Computed values

Task: estimate the r2SCAN meta-GGA result for LaRh₂Ga (space group Pmmn).
Answer: interband ε2 (3 eV) 16 and interband ε2 (5 eV) 6.1